GGA-PBEsol gives Mn2IrRh2PtAl2 (P-4m2) a formation energy from the elements of -0.63 eV per atom.